According to PBEsol on HSE06 geometries, the point defect F_{O} in monoclinic ZrO2 in P21/c, no. 14 (charge 0, spin 1/2, on the O site with 3 Zr at a mean 2.09 Å, about C1 symmetry, nucleus: Zr with 6 O at 2.09 to 2.29 Å and 1 F at 2.22 Å, with the most spin) (remark: hardly checked against measurements for such a metal; much of the isotropic part may be the PAW potential's error; the isotropic part is numerically unsure by about 3 MHz; the orbital term is left out, and may be large; the isotropic part lacks core polarization) has an isotropic hyperfine parameter a for zirconium-91 of 28.4 MHz.